r²SCAN+rVV10 predicts that a gain peak (mostly the rock of CH3 bonded to C; the lower in wavenumber of 2 such) in the infrared difference spectrum (after less before, reacting groups only, field normal to the surface, 20 cm-1 line width) of the step O-SiMe3* + [AlMe2(OiPr)]2 → O-Al2Me3(OiPr)2* + SiMe4 (earlier: SiMe3(NMe2) binds at O-H and loses NMe2 as HNMe2) on α-cristobalite SiO2(101) with 4.9 single silanols per nm² (1.6 nm² cell) (remark: such values missed their lab check in r2SCAN+rVV10; the product may have lower forms) has a harm. freq. of 1129 cm-1.